| compound | system | theory | remark | result |
|---|---|---|---|---|
| amorphous-phase InGaZnO4 | O atom (bonded to 3 Zn; to 4 Zn without the defect; 1.79 Å from the defect) at an O vacancy (charge +2; the missing O was bonded to 1 Ga and 2 Zn; nearest metals Zn at 1.9 Å, Ga at 2.1 Å, Zn at 2.6 Å, Zn at 2.8 Å and Zn at 3.3 Å) | HSE06 on r2SCAN geometries | such values missed their lab check; a learned potential made the glass | ¹⁷O quadrupole coupling constant (C_Q) 3.71 MHz |
| amorphous In-Ga oxide (In:Ga = 3:1) | O atom (bonded to 3 In; 2.96 Å from the defect) at an O vacancy (charge 0; the missing O was bonded to 3 In; nearest metals In at 1.7 Å, In at 2.0 Å, In at 2.1 Å, In at 3.7 Å and In at 3.7 Å) | DFT (r2SCAN) | such values missed their lab check; a learned potential made the glass; the structure isn't a minimum in HSE06; it may ionize in a larger cell | ¹⁷O quadrupole coupling constant (C_Q) 5.57 MHz; ηQ 0.11 |
| amorphous In-Ga-Zn oxide (In:Ga:Zn = 2:1:1) | O atom (bonded to 2 In, 1 Ga and 1 Zn; 2.93 Å from the defect) at an O vacancy holding two H (charge +2; as one H on metal and a hydroxyl; the missing O was bonded to 4 In; nearest metals In at 2.0 Å, In at 2.3 Å, In at 2.4 Å, In at 2.7 Å and In at 3.6 Å) | LAK on r2SCAN geometries | such values missed their lab check; a learned potential made the glass | ¹⁷O quadrupole coupling constant (C_Q) -2.37 MHz |